Simulation summary

interstitial H near the Si(110)/SiO$_{2}$ interface, 0.1 Å from interface 2 into the Si, q = +1: bonded to 2 Si, q = -1: bonded to 1 Si by HSE06 (remark: one site in one model; a metastable level; this method missed its lab check) → transition level above valence band of Si (0/-1) 0.56 eV, transition level below conduction band of Si (0/-1) 0.56 eV, transition level above valence band of amorphous SiO2 (0/-1) 4.16 eV, transition level below conduction band of amorphous SiO2 (0/-1) 3.31 eV
one Zn atom filling a single Ni vacancy 3.8 Å beneath the Si-terminated (111) facet of NiSi$_{2}$ by rev-vdW-DF2 (remark: this method missed its lab check on pure metals) → substitution energy (Zn taken from solid Zn, Ni returned to ferromagnetic solid Ni) 2.94 eV